Computed values

SiO2 on Si(110), Si vacancy (charge -1; spin moment 1 μB; 1.0 Å into the Si from the interface; nearest its centre are O at 1.5 Å, Si at 2.1 Å and Si at 2.2 Å) in a stack
functional: PBEsol on HSE06 geometries
remark: atoms' shifts narrowly missed their lab check; one small model of the interface
initial-state O 1s XPS shift produced by the defect at a single atomic site 1.5 Å from its center: -0.15 eV
initial-state Si 2p XPS shift produced by the defect at a single atomic site 2.1 Å from its center: -0.65 eV
initial-state Si 2p XPS shift produced by the defect at a single atomic site 2.2 Å from its center: -0.38 eV
initial-state Si 2p XPS shift produced by the defect at a single atomic site 2.4 Å from its center: 0.42 eV
initial-state Si 2p XPS shift produced by the defect at a single atomic site 2.9 Å from its center: -0.12 eV
initial-state O 1s XPS shift produced by the defect at a single atomic site 3.3 Å from its center: -0.30 eV